With r²SCAN, we obtain for Rh$_2$Ti$_3$Zn (P-3m1) a unscreened plasma energy of free electrons of 4.12 eV, a least unscreened plasma energy over polarisations of 3.72 eV, a lowest plasmon of 14.67 eV, a plasmonic quality −ε1/ε2 at 633 nm of 0.18, a sunlight absorbed by an opaque piece of 40 % and a daylight through a 10 nm film of 28 %.